A Ga atom (bonded to 4 O; 3.13 Å from the defect) at interstitial H (charge -1; as H on metal; nearest metals In at 1.7 Å, Ga at 3.1 Å, Ga at 3.5 Å, Zn at 3.7 Å and Ga at 3.7 Å) in InGaZnO$_{4}$ (amorphous, low density, 5.24 g/cm³) was studied in LAK on r²SCAN geometries (remark: such values missed their lab check; a learned potential made the glass; usually not the lowest form at this charge), where its C_Q (e²qQ/h) of ⁷¹Ga equals 17.2 MHz.